With r2SCAN on HSE06 geometries, we obtain for Sn substituting for Si (Sn$_{Si}$) in disilicon dinitride oxide (Si$_2$N$_2$O) [Cmc2$_1$, No. 36] (charge -1, spin 1/2, about C1 symmetry, nucleus: N with 2 Si at 1.66 Å and 1 Sn at 2.07 Å, 2.07 Å from the atom with the most spin) (remark: this charge is never the stable one; in a test radical the isotropic part was over 25% off the all-electron value) an isotropic part of the nitrogen-14 hyperfine tensor of 57.0 MHz and a dipolar hyperfine coupling T of ¹⁴N (A∥ = A$_{iso}$ + 2T) of 7.73 MHz.
Calculations on anatase TiO$_2$:Gd,Ta (1 Gd and 1 Ta at Ti sites, 8-formula-unit cell) (most stable configuration found, fully relaxed cell, P1 symmetry, ideal anatase axes with a ≤ b) with LDA (remark: not checked against measurements; the cell is polar, so this may be a frozen ferroelectric's response; includes local shifts around the defects) yield an ionic polarisation using formal charges of 5.8 μC/cm².
Calculations on thermal atomic layer deposition of NiAl on Al/Ni-terminated NiAl(110) using Ni(Me-amd)2 followed by Al(CH$_3$)$_2$Cl and then H$_2$ (doses: 10 Pa for 2 s then 100 Pa for 10 s then 100 Pa for 10 s, with 5 s purges, Me-amd: N,N'-dimethylacetamidinate) with a mean-field microkinetic model on RPBE//rev-vdW-DF2 (worse than guessing on published processes) (remark: this model missed its lab check; growth from the precursor alone may be false; the precursor already loosens a ligand as it lands; the model has no sink for the precursor's carbon, so any that stays limits growth; self-limited growth, off the film's composition, with solid C favoured; not yet steady) yield a net Al loading per cycle at T = 100 °C of 0.00 atoms/nm² and a net Ni loading per cycle at T = 100 °C of 0.30 atoms/nm².
Calculations on the reaction WO(Cp)* → WO* + (Cp)* on W(110) with r2SCAN+rVV10//rev-vdW-DF2 (remark: the same calculation in rev-vdW-DF2 missed its lab check) yield an E$_a$ from the adsorbed reactant of 0.91 eV.